Simulation summary

With r2SCAN, we obtain for MnPd2Au3Ni6 in Pmm2, #25 (remark: doubtful: it includes the strain energy of another functional's geometry) a mixing energy relative to MnPd5Ni6 and MnAu5Ni6 in the Pmm2 structure of -12.34 meV atom⁻¹.